[hybrid DFT (HSE06)] monoclinic ZrO2, Sb on the Zr site (Sb_Zr), charge 0, spin 1/2, about C1 symmetry, nucleus: Sb with 6 O at 2.01 to 2.30 Å, part of the defect and with the most spin (remark: this charge is never the stable one): C_Q(¹²¹Sb) = 131 MHz, asymmetry parameter η = 0.44, spin density integrated over the atom's Voronoi cell = 0.336 electrons, N_s↑ − N_s↓ in the atom's PAW sphere = 0.355 electrons, p-projected spin magnetization within the atom's PAW sphere = 0.043 electrons, d contribution to the site's PAW-sphere spin magnetisation = -0.005 electrons
[DD-PBE0 on HSE06 geometries] beta-Si3N4 (P63/m), Sb on the N site (Sb_N), charge +1, spin 1/2, on the N site with 3 Si at a mean 1.74 Å, about Cs symmetry, nucleus: Sb with 3 Si at 2.41 to 2.61 Å and 2 N at 2.69 Å, part of the defect and with the most spin (remark: this charge is never the stable one): C_Q(¹²¹Sb) = -422 MHz, spin density integrated over the atom's Voronoi cell = 0.361 electrons
[r2SCAN on HSE06 geometries] alpha-quartz SiO2 (P3221), Sb on Si's site, charge 0, spin 1/2, about C1 symmetry, nucleus: Sb with 4 O at 1.90 to 1.99 Å, part of the defect and with the most spin: C_Q(¹²¹Sb) = -199 MHz, spin density integrated over the atom's Voronoi cell = 0.375 electrons